Calculations on the Ga₂Pt₃Si₄ (001) surface in I4/mmm, no. 139 with RPA, on RPBE's structures yield an adsorption energy ΔE_ads of H at the random-phase approximation (RPA) level of 0.07 eV, a ΔE_ads of CO at the RPA level of -0.77 eV and a ΔE_H* − ΔE_CO* at the RPA level of 0.84 eV. Calculations on the GaZrGe₂ (010) surface in Cmcm, no. 63 (sites: 1) with RPA, on RPBE's structures yield an adsorption energy ΔE_ads of H at the random-phase approximation (RPA) level of -0.22 eV, a ΔE_ads of OH at the RPA level of -0.22 eV and a ΔE_H* − ΔE_OH* at the RPA level of 0.00 eV.